Computed values

crystal; symmetry; case; method; remark; result
YLuO3; R3c; -; r2SCAN; -; calculated minimum direct band gap 4.842 eV
CoAl₂S₄; I4₁/amd; As_S defect, 1 in 16; r2SCAN; not the ground state; "a-axis length 7.049 Å; unit-cell parameter c 10.05 Å; average of the 4 shortest interatomic distances from the doping site 2.478 Å; ΔV/V (per-atom volumes) 0.790 %"
Na₂Pb₂S₃; C2/m; -; GAM; -; ΔH_f -0.6 eV/atom
brownmillerite-type Ca₂Al₂O₅; -; -; GW (G₀W₀@r²SCAN); -; "calculated largest energy gap near the Fermi level 5.736 eV; calculated energy of the lowest unoccupied state relative to the highest occupied state 5.736 eV"
TaNbVW; F4̄3m; -; HISS+SOC; -; calculated band gap E_g 0.0 eV
Y5PtAu4; P4/mmm; -; MACE-MPA-0 (machine-learned potential); without LO-TO splitting; highest phonon wavenumber at q = 0 (without LO–TO splitting) 154 1/cm
Sr5Pt2Sn; Fmmm; Ag substituting for Pt, 1 in 8; HSE06; -; energy of substitution 1.6 eV
SnWMoS6; Cm; -; rVV10; without LO-TO splitting; highest phonon wavenumber at q = 0 (without LO–TO splitting) 398 1/cm
Sc6Bi2SbSe3; C2/m; -; LDA; -; "D(E) averaged from about 0.4 eV below to about 0.4 eV above E_F 0.492 states/eV per atom; energy of mixing ΔE_mix (reference states: Sc₂BiSe and Sc₂SbSe, both in space group R3̄m) 1.624 meV atom⁻¹"
Mg₂ZnS₂Se(110) surface; Cmc2₁; 6.0 Å film; SCAN+rVV10; -; VBM depth below vacuum 6.6 eV
La₃AgO₆; P2/m; -; PBEsol; -; cell volume per atom 15 A^3/atom
Mg₂AuSn; P4/mmm; -; PET-OMat-S (machine-learned potential); -; lowest optical phonon frequency at Γ (imaginary shown as negative) 43.90 1/cm
KGeF₂Cl(010) surface; P2₁/m; 11.7 Å film; vdW-DF-C09; doubtful: it includes the strain energy of another functional's geometry; surface energy 0.3 J m-2
Ga₄SeSTe₄; Cm; -; MVS; doubtful; directionally averaged hole effective mass (harmonic mean) 0.581 m₀
FeW₃; Fm3̄m; -; PBEsol; -; cell volume per atom 15 A^3/atom
RuSn₂(100) surface; I4/mcm; 15.9 Å film; r2SCAN; -; surface energy 1.2 J m-2
ScHf₃N₂; P3̄m1; neutral Hᵢ defect, 36-atom cell, from the pure elements; r²SCAN+D3(BJ); -; formation energy -1.2 eV
CaNiGe(100) surface; P4/nmm; 10.3 Å film; SCAN+rVV10; doubtful: it includes the strain energy of another functional's geometry; surface energy 1.1 J m-2
HfTiGe₂O₈; Cm; F_O defect (site 4 of 8), 1 in 24; LDA+U; -; "total magnetization of the cell 1 μB; maximum spin magnetic moment on a single atom 0.882 μB"
rocksalt NpS(001) surface; -; 5.4 Å film; PBEsol+SOC; -; "D(E) averaged from about 0.2 eV below to about 0.2 eV above E_F 3.616 states/eV per atom; maximum spin magnetic moment on a single atom 3.324 μB; maximum on-site orbital magnetic moment (absolute value) 2.813 μB"
Y₂Sb(100) surface; I4/mmm; 8.7 Å film; PBEsol; -; surface energy 1.1 J m-2
Na2TlInS4; P2/m; neutral Na vacancy (site 2 of 2), 32-atom cell; PBEsol; doubtful: the moment doesn't fit the electron count, so bands are partly filled on this k-mesh; "total magnetization of the cell 0.540 μB; maximum spin magnetic moment on a single atom 0.055 μB"
La₅Ga₂; C2/c; -; r²SCAN+SOC; -; D(E) averaged from about 0.4 eV below to about 0.4 eV above E_F 1.079 states/eV per atom
ScRhPtIn; -; (100) film, about 11 Å thick, with Sn for the outermost In; r2SCAN; doubtful; D(E) averaged from about 0.2 eV below to about 0.2 eV above E_F 0.433 states/eV per atom
NbPdZn₂(110) surface; P4/mmm; 6.1 Å film; HSE06; -; calculated band gap E_g 0.0 eV
Hf₃Zr₂MnGaSb₂; Amm2; -; HISS; -; total magnetic moment per atom 0.4 Bohr magnetons per atom
W6Ni7; R-3m; -; PBEsol; -; lowest optical phonon frequency at Γ (imaginary shown as negative) 81.54 1/cm
TaMo₂CN₂(112̄0) surface; P6̄m2; 4.3 Å film; PBEsol; -; calculated band gap E_g 0.0 eV
RuCoNiAl; -; (100)-oriented film, about 7 Å thick, with Ir for the outermost Al; PBEsol; -; "D(E) averaged from about 0.2 eV below to about 0.2 eV above E_F 1.558 states/eV per atom; spin polarization near E_F -18.70 %; maximum spin magnetic moment on a single atom 1.637 μB"
RuNi₂Cu₂Al₅; Amm2; -; HSE12s; -; D(E) averaged from about 0.4 eV below to about 0.4 eV above E_F 0.222 states/eV per atom
WPt₆In; P4/mmm; -; r2SCAN; -; D(E) averaged from about 0.4 eV below to about 0.4 eV above E_F 0.612 states/eV per atom
Hf₂IrSi₂; C2/m; -; HSEsol; -; D(E) averaged from about 0.4 eV below to about 0.4 eV above E_F 0.261 states/eV per atom